Compound	Case	Method	Remark	Result
bare (001) surface of monoclinic WO3	etch step F2(g) → F (on 1 O) + F (on 1 W) (F2 breaking its F-F bond), 1.08 nm² supercell	transition-state theory on HSE06-D3(BJ)//r2SCAN+rVV10	not checked against measurements; a lower path may exist	log10 of the rate of crossing the barrier in s⁻¹ (from the gas at 1 Torr, per free site, 25 °C) -9.7; log10 of the rate of crossing the barrier in s⁻¹ (from the gas at 1 Torr, per free site, 250 °C) -4.7; log10 of the rate of crossing the barrier in s⁻¹ (from the gas at 1 Torr, per free site, 600 °C) -1.9
AlN (aluminum nitride)	defect pair of Mg incorporated on the Al sublattice and O incorporated on the N sublattice, charge +1, spin 1/2, about Cs symmetry, nucleus: Al with 4 N at 1.89 Å, 2.89 Å from the atom with the most spin	PBEsol on HSE06 geometries	-	quadrupole coupling eQVzz/h of ²⁷Al 1.29 MHz; net spin on the atom (in its Voronoi cell) -0.002 electrons
reduced-density amorphous InGaZnO4 (ρ = 5.24 g cm⁻³)	Zn atom (neighbours O at 1.96, 1.98 and 2.03 Å; H at 1.65 Å; nearest metal In at 3.13 Å; 1.65 Å from the defect) at an O vacancy holding one H (charge -1; as H on metal; the missing O was bonded to 2 In and 1 Zn; nearest metals In at 1.5 Å, In at 1.8 Å, Zn at 2.1 Å, Ga at 3.3 Å and Zn at 3.5 Å)	DFT-r2SCAN	not checked against measurements; a learned potential made the glass; it may ionize in a larger cell; metals trap two of the electrons, and in HSE06 such forms are almost never as stable as charge +1; without the cell's charged background, about 0.2 eV higher per unit of positive charge; with the core hole its sign may differ	initial-state Zn 1s binding-energy shift (relative to its element's mean in the defect-free film) 0.19 eV; initial-state Zn 1s binding-energy shift (relative to the same atom without the defect) 0.64 eV
a-SiO2 carrying 1.4 free OH nm⁻²	top Si atom (originally bonded to 4 O) carrying 1 CF3COO (the surface has 1 H on its O atoms), 1.45 nm² supercell	r2SCAN+rVV10	a state may be metastable; one patch of a glass that a learned potential made; the site is in a strained three-membered ring; the surface is metastable, as it has a lower form	outward displacement of the Si atom -0.26 Å
Hf on Si's site near the interface of monoclinic HfO2(001) on amorphous SiO2	layer: amorphous SiO2, distance from interface 2: 2.6 Å, bonded atoms: 4 O	TASK	one site in one model; shallow levels aren't counted; includes a wider rearrangement of the stack; its depth differs with its charge	stable charge with the Fermi level at the VBM of monoclinic HfO2 2 e; stable charge with the Fermi level at the CBM of monoclinic HfO2 0.00 e
argutite (germania)	Tc incorporated on the Ge sublattice, charge 0, spin 3/2, about D2h symmetry, nucleus: O with 2 Ge at 1.86 Å and 1 Tc at 1.98 Å, 1.98 Å from the atom with the most spin, mean of 2 alike	DFT-HSE06	-	net p spin on the atom (in its PAW sphere) 0.029 electrons
elementary step CF3CCHC(CF2)O* → CF2CCHC(CF2)O* + F* on the Al/Cu-terminated θ-CuAl2(101) surface	-	rev-vdW-DF2	-	C-F distance in the transition state (breaking bond) 1.62 Å; magnitude of the transition state's imaginary frequency (rigid slab) 180 cm-1; net Bader charge on the adsorbate in the transition state -2.99 e; zero-point correction to the forward barrier -0.03 eV
third transition state in the aqueous cleavage of the Si-Ge bond of Si(OH)-Ge at a corner of a ten-atom cage cut from silicon and capped with H, as on a (111) face, with Si elsewhere (a cluster model of SiGe) by HF	3 further explicit waters, etchant at 1 mol/L, associative path; at this point: H transfer	B3LYP-D4/C-PCM	-	Si-Ge distance (bond to the leaving group) 3.933 Å; magnitude of the imaginary frequency 1080 cm-1
clean Si(001)-2×1 apart from a top layer of Ge	reaction SnH2* → SnH* + H* (decomposition of an adsorbed fragment; the group's H moves to a surface Ge atom that is bonded to its site) bridging neighbouring atoms of two dimers in one row (Ge and Ge), cell area 2.36 nm²	HSE06-D3(BJ)//r2SCAN+rVV10	r2SCAN+rVV10 missed its lab check on barriers; the reference surface relaxed to a lower form	activation barrier 0.60 eV; reverse barrier 0.87 eV
dissociation of adsorbed Si2H6 into SiH3SiH2* and H* on the Co/Si-terminated (100) surface of CoSi at a Cp precoverage of 1.9 nm⁻²	supercell area of 1.56 nm²	rev-vdW-DF2	-	Si-H distance in the transition state (breaking bond) 2.53 Å; magnitude of the transition state's imaginary frequency (rigid slab) 412 cm-1; net Bader charge on the adsorbate in the transition state -0.19 e; zero-point correction to the forward barrier -0.05 eV
reaction Ir(EtCp)(chd)* → Ir(cyclo[CH2CHCHCHCHCH])(EtCp)* + H* on Ir(211) precovered with 7.7 NH per nm²	1.82 nm² cell, chd: 1,3-cyclohexadiene	harmonic transition-state theory on rev-vdW-DF2	this method missed its lab check on clean surfaces' barriers; an adsorbate's ring lies on the surface, and has nearly left its metal; may be too fast, as any rise to the separated fragments isn't counted	log10 of the forward rate constant in s⁻¹ (200 °C) 5.2; log10 of the forward rate constant in s⁻¹ (300 °C) 6.5; log10 of the forward rate constant in s⁻¹ (400 °C) 7.4
the aqueous cleavage of the Si-Ge bond of Si(GeH3)(OH)2-GeH3 (a cluster model of SiGe) by water	4 further explicit waters, in pure water, associative path	ωB97M-V/SMD//B3LYP-D4	this method missed its lab check	electronic energy of the reactant complex relative to the separated reactants -50.5 kJ/mol; electronic energy of the first transition state relative to the separated reactants (Si-O forms) -3.6 kJ/mol; electronic energy of the first intermediate relative to the separated reactants (adduct) -7.3 kJ/mol; electronic energy of the second transition state relative to the separated reactants (Si-Ge breaks and H transfer) 21.1 kJ/mol; electronic energy of the second intermediate relative to the separated reactants (with the bond broken and a new group on the center) -7.0 kJ/mol; electronic energy of the third transition state relative to the separated reactants (H transfer) -4.9 kJ/mol